Computed values

When the band of the Si-O stretch of OH bonded to Si (mixed with the bend of OH bonded to Si; Si-O stretch of O bonded to Hf and Si; the higher in wavenumber of 2 such; 2 modes per cell) at the reacting site before the step O-H* + (O)2Hf(C5H5)(NMe2)* → (O)3Hf(C5H5)* + HNMe2 (earlier: HfCp(NMe2)3 binds at O-H and loses NMe2 as HNMe2, then the grafted group loses NMe2 as HNMe2 to another O-H) on amorphous SiO2 slab bearing 4.1 OH per square nanometer of surface (cell area 1.5 nm²) is calculated with DFT (PBEsol) (remark: such values missed their lab check in r2SCAN+rVV10; one small patch, and a learned potential made the glass), the intensity-weighted band centre (harmonic) is 966 cm-1.

When the band of the wag of NH2 bonded to Hf and Si (mixed with the twist of NH2 bonded to Hf and Si; one mode per cell) at the reacting site after the step N-H* + HfCl4 → N-HfCl3* + HCl on β-Si3N4(10-10) surface terminated with 4.5 NH2 and 4.5 NH per nm² (cell area 1.3 nm²) is calculated with DFT (PBEsol) (remark: such values missed their lab check in r2SCAN+rVV10; the product may have lower forms), the wave number (harmonic) is 946 cm-1.

When the band of the O-H stretch of hydrogen-bonded OH bonded to two Hf (2 modes per cell) at the reacting site before the step O-H* + ZrCl4 → O-ZrCl3* + HCl on hydroxylated (-111) surface of monoclinic HfO2 with 2.3 terminal OH/nm² and 2.3 bridging OH/nm² (cell area 1.3 nm²) is calculated with DFT (PBEsol) (remark: such values missed their lab check in r2SCAN+rVV10), the intensity-weighted band centre (harmonic) is 2686 cm-1.

When the band of the bend of SiH bonded to Ge and two Si (2 modes per cell) at the reacting site after the step AsH3(g) → AsH2* + H* (at two bonded surface atoms (bare Ge and bare Ge)) on otherwise hydrogen-terminated Si(110) surface (cell area 1.3 nm²) is calculated with rev-vdW-DF2 (remark: the product may have lower forms), the intensity-weighted band centre (harmonic) is 607 cm-1.

We ran r2SCAN+rVV10 on a gain peak (mostly the C-H stretch of CH3 bonded to N; the highest in wavenumber of 3 such) in the infrared difference spectrum (after less before, reacting groups only, field normal to the surface, 20 cm-1 line width) of the step Hf(NMe2)4 → Hf(NMe2)3* + NMe2* on p(2×2)-O on Ru(0001) at a quarter monolayer in hcp hollows (cell area 1.0 nm²) (remark: such values missed their lab check in r2SCAN+rVV10; the product may have lower forms) and found that its wave number (harmonic) is 2946 cm-1.

We ran DFT (r2SCAN) on B on Ga's site next to interstitial N in wurtzite GaN (P63mc) (charge +3, Cs symmetry, local vibrational mode: the 3rd highest of 13) and found that its wave number within the harmonic approximation is 1144 cm-1 and its harmonic LVM frequency (defect nitrogen as ¹⁵N instead of ¹⁴N) is 1120 cm-1.

When the band of the antisymmetric deformation of CH3 bonded to two Mo and Pt (the lower in wavenumber of 2 such; one mode per cell) at the reacting site after the step Pt(MeCp)Me3 → Pt(MeCp)Me2* + Me* on bare Mo(110) (1.1 nm² cell) is calculated with DFT (PBEsol) (remark: such values missed their lab check in r2SCAN+rVV10; other bonds also changed, which the equation doesn't show; the product may have lower forms), the wave number (harmonic) is 1280 cm-1.